Calculated properties

| formula | case | method | remark | result |
|---|---|---|---|---|
| H-modified Si(100) (1.7 H atoms/nm² added to the clean p(2×2) buckled-dimer surface) | recoil ejection of H from the surface, kick along the outward normal to the H atom, which has 1 H-Si bond to the surface and is outermost, 1.18 nm² cell at 0 K | r²SCAN | this method missed its lab check on differences between elements' cohesive energies | energy to remove a neutral H atom to infinity without relaxation 3.49 eV |
| amorphous HfO2 with 6.7 OH per nm², then modified (added HCl: 5.0 per nm²) | recoil ejection of HfCl3 from the surface, kick along the outward normal to the group HfCl3 as a whole with ligands that it shared with its neighbours, which has 4 Hf-O and 1 Cl-Hf bonds to the surface and whose Hf lies 1.85 Å below the highest atom, 1.19 nm² cell at 0 K | RPBE on r2SCAN geometries | not checked against measurements; a learned potential made the glass | frozen-fragment dissociation energy for loss of neutral HfCl3 11.31 eV |
| initially bare TiN(100), then modified (added H: 2.8 per nm²) | recoil ejection of TiH from the surface, kick along the outward normal to the group TiH as a whole, which has 5 Ti-N bonds to the surface and whose Ti lies 1.74 Å below the highest atom, 0.71 nm² cell at 0 K | r²SCAN | not checked against measurements | frozen-fragment dissociation energy for loss of neutral TiH 8.51 eV |
| surface obtained by adding 2.5 F atoms per nm² to bare Mo(100) | recoil ejection of F from the surface, kick along the outward normal to the F atom, which has 2 F-Mo bonds to the surface and is outermost, 0.79 nm² cell at 0 K | r2SCAN+rVV10 on r2SCAN geometries | the same calculation in r2SCAN missed its lab check on differences between elements' cohesive energies | energy to remove a neutral F atom to infinity without relaxation 5.66 eV |